Calculated properties

MgNi5 (Cmmm) by DFT (r2SCAN) (remark: doubtful) → μ_orb of the most magnetic element 0.043 Bohr magnetons
Fe-Pt-Zn compound FePt₄Zn (P4/mmm) by DFT (PBEsol) → μ_orb of the most magnetic element 0.060 Bohr magnetons, VRH Poisson's ratio 0.337, longitudinal sound velocity v_l (polycrystalline) 4.494 km s⁻¹, polycrystalline shear wave velocity 2.228 km s⁻¹, Debye temperature Θ_D from the average sound velocity 307.9 K
CoNi2Pd (P4/mmm), +2% biaxial strain in the (001) plane, other dimensions held by DFT (PBEsol) → μ_orb of the most magnetic element 0.084 Bohr magnetons, strain energy per atom 12.77 meV atom⁻¹, average of the two in-plane principal stresses (tension taken as positive) 8.555 GPa
Fe-Pt-Au-Cu compound FePtAuCu (I-4m2) by DFT (LDA) → μ_orb of the most magnetic element 0.060 Bohr magnetons
Fe-Ni-Cu compound FeNiCu₂ (P4mm) by DFT (PBEsol) → μ_orb of the most magnetic element 0.061 Bohr magnetons
Ti-Co compound TiCo (Pm-3m), uniaxial strain ∥ [111]: -1.2% by DFT (PBEsol) → μ_orb of the most magnetic element 0.025 Bohr magnetons, strain energy per atom 1.141 meV atom⁻¹, uniaxial stress σ (positive in tension) -2.213 GPa
calcium cobalt nickel germanide CaCoNiGe₂ (I-4m2) by DFT (PBEsol) → μ_orb of the most magnetic element 0.042 Bohr magnetons, VRH Poisson's ratio 0.279, longitudinal sound velocity v_l (polycrystalline) 5.176 km s⁻¹, polycrystalline shear wave velocity 2.865 km s⁻¹, Debye temperature Θ_D from the average sound velocity 378.0 K
Ti-Fe-Al compound TiFe₂Al (P4/mmm) by BEEF-vdW → μ_orb of the most magnetic element 0.024 Bohr magnetons
Mn-Rh-Ni-Ga compound MnRhNiGa (Pmmm) by DFT (PBEsol) → μ_orb of the most magnetic element 0.017 Bohr magnetons, Hill-averaged shear modulus G_H 77.48 GPa, isotropic Young's modulus in the Voigt–Reuss–Hill (VRH) scheme 204.8 GPa, VRH Poisson's ratio 0.322, longitudinal sound velocity v_l (polycrystalline) 5.609 km s⁻¹, polycrystalline shear wave velocity 2.875 km s⁻¹
Mn-Co-Al compound MnCoAl (I4mm), in the MnCoGa lattice by DFT (r2SCAN) (remark: doubtful) → μ_orb of the most magnetic element 0.016 Bohr magnetons
V-Mn-Al compound VMnAl₂ (P4/mmm), +1.5% (001) biaxial strain by DFT (PBEsol) → μ_orb of the most magnetic element 0.027 Bohr magnetons, strain energy per atom 1.397 meV atom⁻¹, average of the two in-plane principal stresses (tension taken as positive) 1.775 GPa
Ta-Mn-Ga compound TaMn₂Ga (P4/mmm) by DFT (LDA) → μ_orb of the most magnetic element 0.050 Bohr magnetons